Computed values

compound & space group & system & method & remark & result & expt. \\
\hline
Cu2PbCl6 & R3 & - & r2SCAN+D3(BJ) & - & wavenumber of the lowest-lying optical phonon at the Brillouin zone centre (negative if imaginary) 57.07 1/cm & - \\
AgNi₂Sb & Fm3̄m & on the lattice of Ni2CuSb & DFT-r2SCAN & without LO-TO splitting & top zone-centre optical mode 244 1/cm & - \\
NNbO₂Pb & I4cm & - & vdW-DF3-opt1 & - & orientationally averaged effective hole mass (harmonic average) 0.354 m_0 & - \\
WSiGe & P3212 & - & DFT-HSE06 & - & elastic stiffness c13 149.6 GPa; elastic stiffness c33 425.3 GPa; elastic stiffness c44 136.0 GPa; Poisson's ratio (Voigt–Reuss–Hill average) 0.234; isotropic aggregate VP 6.079 km s⁻¹; transverse elastic wave velocity in the polycrystal 3.584 km s⁻¹ & - \\
CuInLa₂ & Fm3̄m & - & DFT-PBEsol & - & atomic volume 27 A^3/atom & - \\
C₆K₂RuTi & Fm3̄m & - & PBEsol+SOC & - & electronic DOS in a window of about ±0.2 eV centered on the Fermi energy 0.479 states/eV per atom & - \\
Ta2Al & I4/mmm & - & HSEsol & - & calculated VBM–CBM gap 0.0 eV & Ta2Al (P42/mnm): band gap 0 eV (metallic, no gap) \\
Al₂GeZr & I4/mmm & - & DFT-PBEsol & - & compression modulus 113 GPa & - \\
CaLaAuCu & F-43m & - & DFT-PBEsol & - & compression modulus 62 GPa & - \\
KGaGeSe4 & I-4 & - & optB88-vdW & - & atomic volume 30 A^3/atom & - \\
CsLi₂RbSe₂ & P4mm & - & DFT-HSE06 & - & calculated direct band gap 3.268 eV; orientationally averaged effective hole mass (harmonic average) 0.903 m_0; Hill-averaged shear modulus GH 12.11 GPa; VRH Young's modulus 30.06 GPa; elastic stiffness c11 41.66 GPa; elastic stiffness c12 10.62 GPa & - \\
As₄CaMg₅ & P3̄m1 & -3% biaxial strain in the (10-10) plane & DFT-r2SCAN & - & atomic volume 21 A^3/atom & - \\
AsLa₄PSb₂ & P2/m & - & DFT-r2SCAN & - & electronic DOS in a window of about ±0.2 eV centered on the Fermi energy 0.071 states/eV per atom & - \\
C₄MoTa₂W & P3m1 & - & PET-OMAD-S (machine-learned potential) & - & formation energy -0.2 eV atom⁻¹ & - \\
tetragonal double perovskite O₆Sr₂WZn & - & - & HISS+SOC & - & calculated direct band gap 5.569 eV & - \\
KLu₂NbO₆ & C2/m & - & DFT-r2SCAN & without LO-TO splitting & top zone-centre optical mode 800 1/cm & - \\
Ag₂CdPbS₂Se₂ & Fmm2 & - & HISS & - & atomic volume 27 A^3/atom & - \\
HfTiPd2Cu2Al2 & P-4m2 & - & DFT-r2SCAN & - & ρph(300 K) in the ab plane 39.88 μΩ·cm; phonon-limited resistivity along the c axis at 300 K 42.97 μΩ·cm; electron-phonon coupling constant λ 0.423; electronic mean free path at T = 300 K 4.633 nm & - \\
AlGa₂SbTe₃ & Cm & - & DFT-PBEsol & - & Hill-averaged shear modulus GH 20.06 GPa; VRH Young's modulus 49.83 GPa; Poisson's ratio (Voigt–Reuss–Hill average) 0.242; isotropic aggregate VP 3.351 km s⁻¹; transverse elastic wave velocity in the polycrystal 1.954 km s⁻¹; Debye temperature (elastic) 207.0 K & - \\
Mn₂P & P4/nmm & - & DFT-HSE06 & not the ground state & magnetic moment 2.9 μB per atom & - \\
Co₅MnNi₂ & I4/mmm & on the lattice of MnCo5Pt2 & r2SCAN+rVV10 & - & magnetic moment 1.8 μB per atom & - \\
AuLa₂Sr & P4mm & - & SG4 & - & electronic DOS in a window of about ±0.2 eV centered on the Fermi energy 1.196 states/eV per atom & - \\
CdMgSe₂ & P4/mmm & - & DFT-PBEsol & - & electronic DOS in a window of about ±0.2 eV centered on the Fermi energy 0.160 states/eV per atom; Fermi velocity averaged over the Fermi surface 3.373 10⁵ m/s & - \\
NiPt₃Ta₆ & Amm2 & +1.5% biaxial strain in the (100) plane & HSE12s & - & atomic volume 17 A^3/atom & - \\